We ran OFR2 on a neutral vacant arsenic site (site 2 of 2) in monoclinic In$_3$PAs$_2$ (P2$_1$) (24-atom cell, from the pure elements) (remark: doubtful: it includes the strain energy of another functional's geometry) and found that its defect formation enthalpy ΔH$_f$ is 2.6 eV.
When the (10-11) surface of In3Se2 (R-3m) (7.0 Å film) is calculated with GGA-PBEsol, the workfunction is 4.4 eV.
When tetragonal Co$_4$PtNi$_4$ (I4/mmm) is calculated with PET-OMat-S (machine-learned potential), the lowest Γ-point phonon frequency excluding acoustic modes (imaginary reported as negative) is 135.0 1/cm.
When the (11-20) surface of rhombohedral CoCu (R-3m) (7.4 Å film) is calculated with rev-vdW-DF2, the workfunction is 4.6 eV.
When Cs2NbOCl5 (I4mm) is calculated with DD-r2SCANH, the theoretical largest spacing between adjacent energy levels near the Fermi level is 5.280 eV and the theoretical HOMO-LUMO gap is 5.280 eV.
We ran PET-OMat-S (machine-learned potential) on tetragonal SrAg$_2$Al$_2$ (P4/nmm) and found that its lowest Γ-point phonon frequency excluding acoustic modes (imaginary reported as negative) is 51.14 1/cm.
When a thin film exposing the (001) face of Au$_3$Cu$_2$ (about 13 Å thick ({111} on the underlying tetragonal axes), with Pd for the outermost Au) is calculated with HISS+SOC, the workfunction is 4.7 eV.
We ran HISS on the (001) surface of orthorhombic ScTi$_3$ (Pmmn) (5.2 Å film) and found that its electronic DOS in a window of about ±0.2 eV centered on the Fermi energy is 0.807 states/eV per atom.
When the (100) surface of orthorhombic Zr$_2$Co$_2$Al (Immm) (6.0 Å film) is calculated with GGA-PBEsol, the electronic DOS in a window of about ±0.2 eV centered on the Fermi energy is 0.975 states/eV per atom.
When the (11-20) surface of rhombohedral In$_3$GaTe$_4$ (R-3m) (8.6 Å film) is calculated with r²SCAN, the electronic DOS in a window of about ±0.2 eV centered on the Fermi energy is 0.307 states/eV per atom.
When the (110) surface of tetragonal CoPdNi$_2$ (P4/mmm) (3.6 Å film) is calculated with HSE (remark: doubtful: the run may have ended in a false, metastable or unconverged electronic or spin state), the magnetization M is 1.1 μB per atom.
We ran BLYP on Zn substituting for In (site 1 of 3) in RhIn6 (P4/mmm) (8.33% Zn) and found that its electronic DOS in a window of about ±0.4 eV centered on the Fermi energy is 0.396 states/eV per atom.
We ran MGGAC on HfTiNi2 (R-3m) and found that its electronic DOS in a window of about ±0.2 eV centered on the Fermi energy is 0.632 states/eV per atom and its mean Fermi velocity ⟨v$_F$⟩ is 2.478 10⁵ m/s.
We ran HSE on the (110) surface of Ag7Cu3 (P4/mmm) (8.1 Å film) and found that its electronic DOS in a window of about ±0.2 eV centered on the Fermi energy is 0.200 states/eV per atom.
We ran rev-vdW-DF2 on the (110) surface of cubic TiNb$_3$ (Fm-3m) (18.4 Å film) and found that its workfunction is 4.7 eV.
We ran r²SCAN on the (110) surface of MgNbPt2 (P4/mmm) (6.1 Å film) and found that its mean nearest-neighbor separation is 2.756 Å, its z$_{max}$ − z$_{min}$ of the slab's atomic positions is 4.683 Å and its shortest interatomic distance d$_{min}$ is 2.716 Å.
When substitutional silver on the palladium site in tetragonal FeCoPd$_2$P$_2$ (P-4m2) (1 in 8) is calculated with AM05 (remark: doubtful: it includes the strain energy of another functional's geometry), the substitution energy is 1.1 eV.
We ran rev-vdW-DF2 on Cd substituting for In in Pt7In (Fm-3m) (1 in 8) (remark: doubtful: it includes the strain energy of another functional's geometry) and found that its substitution energy is 0.4 eV.
We ran r²SCAN on substitutional lanthanum on the gadolinium site in tetragonal GdAg$_2$ (I4/mmm) (1 in 9) and found that its substitution energy is 0.1 eV.
When substitutional sodium on the calcium site (site 2 of 3) in trigonal Ca$_2$MgAg$_3$ (P-3m1) (1 in 12) is calculated with HSE, the substitution energy is 0.7 eV.
We ran GGA-PBEsol on N substituting for O in Cs2UO2Cl4 (C2/m) (12.5% N) (remark: doubtful: differences from other cells or methods may come from unequal k-meshes, smearings or other settings) and found that its maximum spin magnetic moment on a single atom is 0.317 μB.
When substitutional iron on the tungsten site in orthorhombic tungsten trioxide (Pbcn) (1 in 8) is calculated with PBEsol+DMFT, the long-time d-shell moment in the paramagnet (maximum over sites) is 2.083 μB and the largest instantaneous d-electron local moment is 2.542 μB.
When a thin film exposing the (11-20) face of PbTe (lead telluride) (about 11 Å thick, with Hg for the outermost Pb) is calculated with HISS, the ionization potential is 5.3 eV.
When Co4Ni3 (P63/m) is calculated with GGA-PBEsol, the incompressibility is 237 GPa.
When the (100) surface of Pt8Al (I4/mmm) (12.4 Å film) is calculated with MEAM (force field), the E$_{surf}$ is 2.3 J/m^2.
We ran SevenNet-l3i5 (machine-learned potential) on tetragonal Y$_2$NiGa (P4/mmm) and found that its volume per atom is 21 Å³/atom.
When substitutional tungsten on the tin site in columbite-type tin dioxide (1 in 8) is calculated with GGA-PBEsol (remark: doubtful: the cell isn't fully relaxed), the total spin moment per cell is 1.393 μB and the maximum spin magnetic moment on a single atom is 0.556 μB.
We ran MS-B86bl on tetragonal HfPd$_2$Ag (P4/mmm) and found that its electronic DOS in a window of about ±0.4 eV centered on the Fermi energy is 0.335 states/eV per atom.
We ran vdW-DF3-opt2 on the (10-10) surface of CdZn2S2Se (P63mc) (6.8 Å film) and found that its ionization potential is 6.0 eV.
We ran r2SCAN+rVV10 on Mn5Si3-type Zr$_5$Si$_3$ (P6$_3$/mcm) and found that its electronic DOS in a window of about ±0.4 eV centered on the Fermi energy is 0.479 states/eV per atom.
We ran GGA-PBEsol on a thin film exposing the (110) face of MgF$_2$ (magnesium fluoride) (about 10 Å thick, with Cl for the outermost F) and found that its theoretical E$_{gap}$ is 2.8 eV.
We ran TM on substitutional bromine on the sulfur site in tetragonal ZrS (zirconium monosulfide) (P4/nmm) (1 in 16) and found that its electronic DOS in a window of about ±0.4 eV centered on the Fermi energy is 0.581 states/eV per atom.